Calculated properties

NbCo2NiSi5 (space group P3m1), on the lattice of HfCo2NiSi5
functional: DFT-LDA
computed band gap: 0.00 eV

triclinic C$_{10}$H$_7$F$_2$N$_3$O (space group P$\bar{1}$), pressure: 1.5 GPa
functional: HSE03
computed band gap: 3.91 eV

SrCaSn2O6 (space group P4/mmm)
functional: evGW0@r2SCAN
computed band gap: 3.86 eV

C6H8O4 (space group P1), +3.6% biaxial strain in the (010) plane
functional: vdW-DF-cx
computed band gap: 3.35 eV

tetragonal Co$_2$NiSn (space group P4/mmm)
functional: HSE06 hybrid DFT
remark: doubtful: it relaxed to a cell whose proportions differ from the given one's by over 8%
computed band gap: 0.00 eV

triclinic Li$_2$AgAuP$_4$ (space group P1)
functional: r2SCAN meta-GGA
computed band gap: 0.41 eV

kyanite (Al$_2$SiO$_5$), under biaxial strain of -1.2% in the (100) plane
functional: mBJ
computed band gap: 7.81 eV
lab value: unstrained Al2SiO5 (kyanite, P-1): band gap = 9.4 eV (300 K, normal-incidence specular reflectance)

hexagonal Sr$_2$Au$_2$PAs (space group P$\bar{6}$m2)
functional: PBEsol+D3
computed band gap: 0.00 eV